When CrPSSe3 (space group C2/m) (at T = 300 K) is calculated with r²SCAN+rVV10, the lattice thermal conductivity along the a axis within a single 100 nm grain is 4.1 W/(m·K), the b-axis lattice thermal conductivity of a single 100 nm grain is 2.8 W/(m·K) and the κ_L ∥ c (within one 100 nm grain) is 0.61 W/(m·K).
When BaGe2O5 (space group Cmce) (at T = 600 K) is calculated with r²SCAN, the lattice thermal conductivity along the a axis within a single 100 nm grain is 3.0 W/(m·K), the b-axis lattice thermal conductivity of a single 100 nm grain is 2.2 W/(m·K) and the κ_L ∥ c (within one 100 nm grain) is 1.1 W/(m·K).
We ran r²SCAN on magnesium gallium fluoride (MgGaF5) (space group P212121) (at T = 300 K) and found that its lattice thermal conductivity along the a axis within a single 100 nm grain is 3.6 W/(m·K), its b-axis lattice thermal conductivity of a single 100 nm grain is 3.7 W/(m·K) and its κ_L ∥ c (within one 100 nm grain) is 2.1 W/(m·K).
We ran r²SCAN+rVV10 on InSbSe (space group Cm) (at T = 600 K) and found that its lattice thermal conductivity along the a axis within a single 100 nm grain is 0.82 W/(m·K), its b-axis lattice thermal conductivity of a single 100 nm grain is 1.7 W/(m·K) and its κ_L ∥ c (within one 100 nm grain) is 0.50 W/(m·K).
When Ca3BN3 (space group P63/m) (at 300 K) is calculated with r²SCAN, the lattice thermal conductivity along the a axis within a single 100 nm grain is 4.9 W/(m·K), the b-axis lattice thermal conductivity of a single 100 nm grain is 4.9 W/(m·K) and the κ_L ∥ c (within one 100 nm grain) is 7.0 W/(m·K).
When Mn2Se3S (space group Pm) (at 600 K) is calculated with r²SCAN+rVV10 (remark: metallic, and in good metals electrons carry most of the heat; the lattice part leaves out scattering by electrons, so may be too high), the lattice thermal conductivity along the a axis within a single 100 nm grain is 7.2 W/(m·K), the b-axis lattice thermal conductivity of a single 100 nm grain is 8.7 W/(m·K) and the κ_L ∥ c (within one 100 nm grain) is 0.64 W/(m·K).
We ran r²SCAN+U on barium lanthanum manganese oxide (Ba2La2Mn4O11) (space group Cmmm) (at T = 300 K) and found that its lattice thermal conductivity along the a axis within a single 100 nm grain is 2.7 W/(m·K), its b-axis lattice thermal conductivity of a single 100 nm grain is 2.5 W/(m·K) and its κ_L ∥ c (within one 100 nm grain) is 3.8 W/(m·K).
We ran r²SCAN+rVV10 on barium magnesium phosphide (BaMg2P2) (space group P-3m1) (at T = 300 K) and found that its lattice thermal conductivity along the a axis within a single 100 nm grain is 4.8 W/(m·K), its b-axis lattice thermal conductivity of a single 100 nm grain is 4.8 W/(m·K) and its κ_L ∥ c (within one 100 nm grain) is 2.4 W/(m·K).